First-principles data

We ran DFT-HSE06 on C on O's site next to Ti on Hf's site in HfO2 in Pca21 (in its lowest form at each charge) (remark: the pair may not be bound; the supercell may bias an open shell's anisotropy; not checked against measurements) and found that its ∂E^f/∂ε_biax, (001) plane, tensile ε > 0, q = -3, E_F = VBM is -179 meV/% and its rate of change of formation energy with axial tensile strain, stress applied along [100] only, charge -3, electron chemical potential at the valence band maximum is -5 meV/%.